When trigonal Rh<sub>11</sub>Ti (P-3m1) is calculated with r2SCAN, the G is 155 GPa and the Young's modulus E is 391 GPa.
We ran r2SCAN on rhombohedral Al<sub>3</sub>MoZr<sub>2</sub> (R-3m) and found that its cell volume per atom is 17.9 Å^3/atom.
We ran r2SCAN on orthorhombic ordered Mg<sub>0.2</sub>Zn<sub>0.8</sub>Se (Pmn2<sub>1</sub>) and found that its formation energy from the elements is -0.95 eV per atom.
We ran HSE06 without dispersion (on r2SCAN+rVV10's structures) on Pd19Ga2Te30Br6 (P-1) (scheme: MBD-FI, parts: layers) and found that its HSE06 interlayer binding energy without van der Waals correction is -1.5 meV/Å².
We ran r2SCAN+rVV10 on tetragonal Ag<sub>2</sub>SbTb<sub>5</sub> (I4/mcm) and found that its smallest principal plasma frequency is 2.23 eV, its largest plasma energy ħω_p along any direction is 2.24 eV, its a-axis plasma frequency is 2.24 eV, its b-axis plasma frequency is 2.24 eV, its c-axis plasma frequency is 2.23 eV and its rms group velocity of electrons at the Fermi energy is 2.44 10⁵ m/s.
When a (100)-oriented surface of tetragonal As<sub>7</sub>In<sub>8</sub>NS<sub>32</sub> (P-4) is calculated with r2SCAN+rVV10, the surface energy σ is 0.40 J m-2.
When RhSnF7 (Imma) is calculated with r2SCAN, the incompressibility is 30 GPa.
We ran r2SCAN+U on Cu3Ga2W2O12 (Pn-3) and found that its cell volume per atom is 10.5 Å^3/atom.
We ran r2SCAN+rVV10 on Er10ZrCoNi7Bi11 (P1) (remark: 4f levels left out) and found that its calculated band gap is 0.00 eV.
When rhombohedral Cr<sub>2</sub>CuN<sub>3</sub> (R-3m) is calculated with r2SCAN, the cell volume per atom is 9.9 Å^3/atom.
We ran r2SCAN on monoclinic As<sub>3</sub>C<sub>8</sub>Sn<sub>3</sub>Ta<sub>3</sub>Ti<sub>9</sub> (Pm) and found that its cell volume per atom is 14.1 Å^3/atom.
We ran r2SCAN on tetragonal CoGePr (P4/nmm) and found that its mass per unit volume is 7.35 g cm⁻³, its signed distance to the hull of all other phases (positive above) is 33 meV atom⁻¹ and its DOS at the Fermi level is 0.31 per eV per atom.